DFT results

| crystal | symmetry | case | theory | result |
|---|---|---|---|---|
| FeMnPt | Fmm2, #42 | uniaxial strain ∥ [001]: -4.5% | GGA-PBE | lattice constant a 3.882 Å; lattice constant b 3.888 Å; lattice constant c 10.29 Å; density 13.08 g/cm³; mean distance to the nearest neighbour 2.537 Å; shortest distance from Fe to its first shell of neighbours 2.484 Å |
| Cr2ZrCN2 | I4mm | -2.4% biaxial strain in the (001) plane | r²SCAN | lattice constant a 3.023 Å; lattice constant c 13.18 Å; density 6.487 g/cm³; mean distance to the nearest neighbour 2.069 Å; shortest distance from Cr to its first shell of neighbours 1.986 Å; longest distance from Cr to its first shell of neighbours 2.230 Å |